First-principles data

According to harmonic transition-state theory on rev-vdW-DF2, the reaction NiCl2* + SiI3* → NiCl* + SiClI3* on Ni/Si-terminated NiSi(010) (axes b < a < c) (remark: this method missed its lab check on barriers; an adsorbate has partly split; a reactant or product has no intact minimum; further bonds break past the saddle) has a log10 k_fwd (s⁻¹ per site, unit coverages) at 200 °C of 9.7, a log10 k_fwd (s⁻¹ per site, unit coverages) at 300 °C of 10.2 and a log10 k_fwd (s⁻¹ per site, unit coverages) at 400 °C of 10.5.